DFT results

DFT (r2SCAN) run on Rb2W2O7 [P21/c] finished: largest ω_LO among the polar modes = 921 1/cm
DFT (r2SCAN) run on GaScO3 [R-3, rhombohedral] finished: largest ω_LO among the polar modes = 718 1/cm
r²SCAN and r²SCAN+rVV10 run on In3AsTeSe2 [Cm, monoclinic] finished: largest ω_LO among the polar modes = 247 1/cm
DFT (r2SCAN) run on LaGeS3 [P21/c] finished: largest ω_LO among the polar modes = 428 1/cm